First-principles data

According to r²SCAN, Cs3RbNa2As2 [P3m1] has a theoretical VBM–CBM gap of 0.61 eV.
At the HSE06+D3(BJ) level, a two-dimensional (2D) nanosheet of Hf$_3$Ti$_2$S$_4$Se$_6$ [Cm] (2-layer) shows a theoretical VBM–CBM gap of 0.83 eV.
At the HSE level, a sheet of CoPtSe4 [P2/m] (1 layer) shows a theoretical VBM–CBM gap of 0.00 eV.
According to TM, the (100) face of MoPt$_5$ [Cmmm] (slab thickness = 7.8 Å) has a theoretical VBM–CBM gap of 0.00 eV.
At the HSEsol level, the (010) face of Ca$_2$Zn$_3$In [Cm] (slab thickness = 9.1 Å) shows a theoretical VBM–CBM gap of 0.00 eV.
At the HSE level, the (010) face of MgIn$_3$Sn$_2$ [Cmmm] (slab thickness = 14.3 Å) shows a theoretical VBM–CBM gap of 0.00 eV.
According to HSEsol, the (110) surface of RuSbP [Pmn21] (10.6 Å film) (remark: doubtful: the run may have ended in a false, metastable or unconverged electronic or spin state) has a theoretical VBM–CBM gap of 0.00 eV.
According to HSE12, the (100) face of Y$_2$Zn$_2$Al [P4/mbm] (slab thickness = 13.8 Å) has a theoretical VBM–CBM gap of 0.00 eV.
According to HSE, the (100) face of Sr$_3$Cr$_2$O$_8$ [C2] (slab thickness = 8.6 Å) has a theoretical VBM–CBM gap of 1.44 eV.
According to optB88-vdW, the (110) face of CsAuC$_2$ [P4/mmm] (slab thickness = 16.7 Å) has a theoretical VBM–CBM gap of 1.74 eV.
According to HSE03, the (10-10) surface of TiNi2 [P63/mmc] (8.1 Å film) has a theoretical VBM–CBM gap of 0.00 eV.
At the HSE level, Ti2MnS6 [C2/m] shows a theoretical VBM–CBM gap of 0.41 eV.
According to r²SCAN, the (0001) face of Au$_3$Cu$_3$Ga [P6$_3$/m] (slab thickness = 9.0 Å) has a theoretical VBM–CBM gap of 0.00 eV.
According to HSE, a two-dimensional (2D) nanosheet of InSiTe$_3$ has a theoretical VBM–CBM gap of 1.48 eV.
According to HSE, the (110) face of CoAg$_3$Zn$_4$ [P4/mmm] (slab thickness = 8.0 Å) has a theoretical VBM–CBM gap of 0.00 eV.
According to HSEsol, WMo$_4$Se$_{10}$ [Cm] has a theoretical VBM–CBM gap of 1.36 eV. When Mo0.8W0.2Se2 (alloy, P63/mmc) is measured, the smallest direct gap is 1.55 eV (single crystal, 300 K, A exciton transition energy, exciton binding not added, piezoreflectance).